First-principles data

compound	space group	system	theory	result	lab value
AlSb	Pa-3	-	DFT-LDA	Hill-averaged shear modulus GH 35.12 GPa; E_Hill 87.19 GPa; C11 100.3 GPa; C12 34.11 GPa; C44 36.54 GPa	AlSb (F-43m): shear modulus = 33 GPa (polycrystal, 298 K), Young's modulus = 83 GPa (polycrystal, 298 K)
AlGaPSb	Pmm2	-	PET-OMAD-S (machine-learned potential)	Hill-averaged shear modulus GH 33.85 GPa; E_Hill 86.16 GPa; ν (Hill average) 0.273; Vickers hardness predicted by an empirical model 5.111 GPa; longitudinal sound velocity vl (polycrystalline) 5.036 km/s; transverse acoustic velocity vT in polycrystalline form 2.814 km/s	-
Al2LaLuO6	P4/mmm	-	MACE-MPA-0 (machine-learned potential)	Hill-averaged shear modulus GH 123.1 GPa; E_Hill 304.9 GPa; C11 329.8 GPa; C12 133.5 GPa; C13 119.0 GPa; C33 347.2 GPa	-
N2ScY	Imma	-	PET-OMat-S (machine-learned potential)	Hill-averaged shear modulus GH 129.2 GPa; E_Hill 309.3 GPa; ω_max(Γ) of the simulation cell 632.8 cm^-1; ΔE relative to the P4/mmm configuration -15.30 meV atom⁻¹; ν (Hill average) 0.197; longitudinal sound velocity vl (polycrystalline) 8.192 km/s	-
ZrSiS	P4/nmm	-	DFT-LDA	Hill-averaged shear modulus GH 104.3 GPa; E_Hill 254.0 GPa; C11 288.0 GPa; C12 85.48 GPa; C13 86.02 GPa; C33 258.2 GPa	-
zinc-blende magnesia	-	using the ZnO cell parameters	DFT-LDA	Hill-averaged shear modulus GH 46.40 GPa; E_Hill 125.3 GPa; C11 164.4 GPa; C12 127.0 GPa; C44 83.81 GPa	MgO (periclase, Fm-3m): shear modulus = 131 GPa (298 K, isotropic aggregate (VRH)); unstrained MgO (cubic, Fm-3m): Young's modulus = 320 GPa
CuNaS	P4/nmm	using the NaCuSe cell parameters	DFT (PBEsol)	Hill-averaged shear modulus GH 15.99 GPa; E_Hill 37.92 GPa; C11 63.96 GPa; C12 7.83 GPa; C13 10.94 GPa; C33 19.44 GPa	-
rubidium lithium sulfate (RbLiSO4)	P63	-	MACE-MPA-0 (machine-learned potential)	Hill-averaged shear modulus GH 18.53 GPa; E_Hill 47.34 GPa; C11 54.80 GPa; C12 25.99 GPa; C13 21.47 GPa; C33 72.53 GPa	-
Ga5P3Sb2	R3m	-	PET-MAD-S 1.6+D3(BJ) (machine-learned potential)	Hill-averaged shear modulus GH 39.78 GPa; E_Hill 99.50 GPa; C11 122.5 GPa; C12 37.99 GPa; C13 33.77 GPa; C33 143.5 GPa	-
AuIn2Sb3	Cc	-	PET-OMat-S (machine-learned potential)	Hill-averaged shear modulus GH 3.85 GPa; E_Hill 11.20 GPa; ω_max(Γ) of the simulation cell 152.7 cm^-1; ΔE relative to the Imm2 configuration -1.607 meV atom⁻¹; ν (Hill average) 0.453; longitudinal sound velocity vl (polycrystalline) 2.645 km/s	-
SSeTeZn3	P3m1	-	SevenNet-0 (machine-learned potential)	Hill-averaged shear modulus GH 18.70 GPa; E_Hill 50.44 GPa; C11 83.72 GPa; C12 43.17 GPa; C13 37.26 GPa; C33 97.53 GPa	-
MoN5Ta2W2	C2	-	PET-OMat-S (machine-learned potential)	Hill-averaged shear modulus GH 172.3 GPa; E_Hill 444.0 GPa	-
IrO6SnSr2	P4/mmm	-	SevenNet-0 (machine-learned potential)	Hill-averaged shear modulus GH 64.45 GPa; E_Hill 168.4 GPa; C11 252.6 GPa; C12 94.75 GPa; C13 84.56 GPa; C33 272.2 GPa	-
PtS4Sn	P3m1	-	r2SCAN+D3(BJ)	Hill-averaged shear modulus GH 26.62 GPa; E_Hill 66.18 GPa; C11 166.1 GPa; C12 46.54 GPa; C13 15.63 GPa	-
Al8Co3Cu3Rh2	Pmm2	-	PET-OMat-S (machine-learned potential)	Hill-averaged shear modulus GH 75.28 GPa; E_Hill 193.5 GPa; ν (Hill average) 0.285; longitudinal sound velocity vl (polycrystalline) 6.238 km/s; transverse acoustic velocity vT in polycrystalline form 3.419 km/s; θD from elastic constants 486.2 K	-
SSeSn2	P4/mmm	-	PW91	Hill-averaged shear modulus GH 31.43 GPa; E_Hill 78.54 GPa; C11 90.12 GPa; C12 50.44 GPa; C13 15.07 GPa; C33 129.2 GPa	-